DFT results

compound & space group & functional & result \\
\hline
trigonal Y$_3$RuIr$_2$ & No. 164 & r2SCAN & L* (CIELAB colour) 73; a* coordinate in CIELAB color space 8; CIELAB b* (+ yellow, − blue) 14; C* value in CIELAB color space 16 \\
MgPd3Ag2 & Cmmm & r2SCAN & volume-normalized absorption cross section of a small nanosphere in water (400–700 nm) 22 μm²/μm³; volume-normalized absorption cross section of a small nanosphere in water (700–1350 nm) 5.6 μm²/μm³ \\
rhombohedral BaMg$_2$Zn$_2$Sn$_2$ & No. 166 & r2SCAN & resistivity × MFP, worst axis 47.3 ×10⁻¹⁶ Ω m² \\
triclinic SrAgBr$_6$ & No. 2 & r2SCAN+rVV10 & closest Br–Br contact distance 2.42 angstrom; d$_{NN}$(Ag–Br) 2.58 angstrom; d$_{NN}$(Sr–Br) 3.06 angstrom \\
rhombohedral Sc$_2$CuZn$_{16}$ & No. 160 & r2SCAN & Sc 3d electron count per atom (filled states) 2.3; band center ε_3d − E$_F$ of occupied Sc states -1.55 eV; Cu 3d electron count per atom (filled states) 9.8; band center ε_3d − E$_F$ of occupied Cu states -3.15 eV; Zn 3d electron count per atom (filled states) 10; band center ε_3d − E$_F$ of occupied Zn states -7.84 eV \\
La4Rh7Ga6 & Im-3m & r2SCAN & reflection dip wavelength λ$_{dip}$ 600 nm; dip reflectance 45 % \\
monoclinic Li$_2$CuCdF$_6$ & No. 15 & r2SCAN+U & lithium electric field gradient (V$_{zz}$) -0.101 ×10²¹ V/m²; EFG asymmetry parameter η at the Li site 0.09; absolute value of eQV_zz/h at the lithium nucleus 0.097 MHz; highest-frequency Li NQR line 0.049 MHz; copper electric field gradient (V$_{zz}$) 26.4 ×10²¹ V/m²; EFG asymmetry parameter η at the Cu site 0.34 \\
tetragonal Y$_5$Ru$_4$Sn & No. 123 & r2SCAN & width of the hyperbolic region 0.00 eV; mean imaginary part of the interband dielectric function from 800 to 2500 nm 29 \\
triclinic Th(HSO$_4$)$_2$(SO$_4$) & No. 2 & r2SCAN shifted to the HSE06 gap & 589 nm refractive index along an indicatrix axis inclined at 16° to b 1.62; index of refraction at 589 nm for light polarized 44° from the c-axis 1.63; refractive index for 589 nm light polarised at an angle of 21° to the a-axis 1.65 \\
Cu5Zn & Cmmm & r2SCAN & width of the hyperbolic region 0.00 eV; mean imaginary part of the interband dielectric function from 800 to 2500 nm 6.1 \\
monoclinic Y$_4$GeTeS$_2$ & No. 10 & r2SCAN & Y 4d partial density of states at the Fermi level per eV per Y atom 0.51; Ge 4s partial density of states at the Fermi level per eV per Ge atom 0.003; Ge 4p partial density of states at the Fermi level per eV per Ge atom 0.13; Te 5s partial density of states at the Fermi level per eV per Te atom 0.002; Te 5p partial density of states at the Fermi level per eV per Te atom 0.076; S 3p partial density of states at the Fermi level per eV per S atom 0.054 \\
ScWCr4 & F-43m & r2SCAN & volume 14 Å³/atom \\
monoclinic PbHgCl$_4$ & No. 15 & r2SCAN+SOC & electronic band gap at the r2SCAN+SOC level 2.98 eV \\
rhombohedral Mg$_2$In$_3$VS$_8$ & No. 166 & r2SCAN & net magnetization 0.0 Bohr magnetons per atom \\
Zr9Mo4P & P63/mmc & r2SCAN & resistivity × MFP, worst axis 43.6 ×10⁻¹⁶ Ω m² \\
tetragonal Ti$_2$FeCo & No. 123 & r2SCAN & mean imaginary part of the interband dielectric function from 800 to 2500 nm 18 \\
monoclinic CaMnTi(PO$_4$)$_3$ & No. 9 & r2SCAN+U shifted to the HSE06 gap & refractive index along a* (λ = 589 nm) 1.83; index of refraction for b-polarized light (589 nm) 1.84; refractive index n$_c$ at 589 nm 1.90 \\
monoclinic ZrSCl$_3$ & No. 13 & r2SCAN+rVV10 & formation energy per atom -1.9 eV/atom \\
monoclinic C$_{14}$H$_{20}$O$_3$S & No. 5 & r2SCAN+rVV10 & d$_{NN}$(C–H) 1.08 angstrom; d$_{NN}$(C–O) 1.38 angstrom; closest C–C contact distance 1.39 angstrom; d$_{NN}$(O–S) 1.45 angstrom \\
triclinic C$_{26}$H$_{34}$Cl$_2$N$_6$O$_4$ & No. 2 & r2SCAN+rVV10 & density of states effective mass for electrons 15 m0; CB effective density of states at 300 K 1.5e+21 cm^-3; energy separation to the next conduction band 0.00 eV; hole effective mass m$_p$* 9.8 m0; m*$_{DOS}$,h 8.6 m0; VB effective density of states at 300 K 6.3e+20 cm^-3 \\
trigonal Cs$_3$KTe$_2$O$_8$ & No. 164 & HSE06 & theoretical smallest valence-to-conduction band separation at the same k-point 4.94 eV; theoretical band gap with SOC 4.91 eV; theoretical direct gap E$_g$,dir with spin-orbit coupling included 4.93 eV \\
Ag6Ge2O7 & P21 & r2SCAN shifted to the HSE06 gap & index of refraction at 589 nm for light polarized 21° from the c-axis 2.41; index of refraction for b-polarized light (589 nm) 2.45; refractive index for 589 nm light polarised at an angle of 21° to the a-axis 2.55 \\
monoclinic Ba$_2$InSn$_2$ & No. 12 & r2SCAN & bulk modulus K 32 GPa \\
trigonal NaTlPuBr$_6$ & No. 163 & HSE06 & theoretical bandgap energy 1.3 eV \\